Formula; System; Functional; Remark; Final-state component of the O 1s CLS (referenced to the substrate line) [eV]
hydroxylated wurtzite ZnO(0001), with 5.6 bridging OH per nm²; "surface O atom (bonded to H and Zn, and to Sn of the adsorbate; 0.7 Å above the adsorbate-free surface's top heavy atom) beside the adsorbed product of the step O-Sn(OMe)3* + H2O → O-Sn(OH)(OMe)2* + MeOH (earlier: Sn(OMe)4 monomer binds at O-H and loses OMe as MeOH), coverage 0.92 per nm²"; r2SCAN ΔSCF on r2SCAN+rVV10 geometries; "its lab check passed, but had no case like this; the slab has an unscreened polarization field; the product may have lower forms"; 1.11